Calculations on AlAu2NaF6 (R-3) with PET-MAD-S 1.6+D3(BJ) (machine-learned potential) yield a formation enthalpy of -2.29 eV per atom.
With WC, we obtain for AgAuZr2 (P4mm) a formation enthalpy of -0.37 eV per atom.
Calculations on Al2B (P-3m1) with SevenNet-0 (machine-learned potential) yield a formation enthalpy of 0.07 eV per atom.
With rVV10, we obtain for Cu2VTe4 (P-42m) a formation enthalpy of -0.11 eV per atom.
Calculations on PtSrAs2 (P2/m) with optB88-vdW yield a formation enthalpy of -0.84 eV per atom.
Calculations on NdGeBi (Cmcm) with DFT (PBEsol) yield a formation enthalpy of -0.67 eV per atom.
Calculations on InSc2MgN (P4/mmm) with hybrid DFT (HSE06) yield a formation enthalpy of -1.01 eV per atom.
Calculations on Al3PtZr3Ge2 (P-62m) with AM05 yield a formation enthalpy of -0.80 eV per atom.